DFT (r2SCAN) run on BaLa3Al4O12 (space group Im-3m), V_O (q = 0) defect finished: vacancy-induced change in total magnetic moment = -1.78 μ_B
DFT (r2SCAN) run on HfTi2O6 (space group P-31m), neutral O vacancy finished: vacancy-induced change in total magnetic moment = 2 μ_B
DFT (r2SCAN) run on Sr12GeAs3N4 (space group Im-3), V_N (q = 0) defect finished: vacancy-induced change in total magnetic moment = 0.00 μ_B
DFT (r2SCAN) run on Si39C41 (space group Pm), V_Si (q = 0) defect finished: vacancy-induced change in total magnetic moment = 0.00 μ_B